compound & case & functional & remark & net Bader charge of the hafnium atom in the ground state [e] & Bader charge on Hf in the core-hole state, including the charge of the hole [e] & number of electrons gained by the adsorbate on core-hole formation from Bader analysis, which overestimates the charge transfer \\
\hline
a-HfO$_2$ with OH coverage of 6.7 nm⁻² & Hf atom (in Cl2Hf; bonded to 2 Cl, and to 4 O of the surface) of the adsorbed product of the step O-H* + O-HfCl3* → (O)2HfCl2* + HCl (earlier: HfCl4 binds at O-H and loses Cl as HCl), coverage 0.84 × 10¹⁴ cm⁻² & r2SCAN on r2SCAN+rVV10 geometries & one small patch, and a learned potential made the glass; the product may have lower forms & 2.53 & 2.63 & 0.61 \\